trigonal In2Au2Co (space group P3m1, trigonal), Au-site Ga (11-fold site), substituted fraction x = 1/12 by SOGGA → density of states within about 0.4 eV of the Fermi level 0.790 states/eV per atom, largest spin moment on one atom 1.192 μB
orthorhombic Zn6RuFe (space group Cmcm, orthorhombic) by DFT (LDA) (remark: not the ground state) → density of states within about 0.4 eV of the Fermi level 0.426 states/eV per atom, spin polarisation near the Fermi level -33.97 %, largest spin moment on one atom 1.929 μB
Cs2ZnF5 (space group P4/mmm) by DFT-r2SCAN → energy of formation -2.53 eV/atom
Mg3Y4Ru2 (space group P2/m) by SevenNet-0 (machine-learned potential) → bulk modulus 53 GPa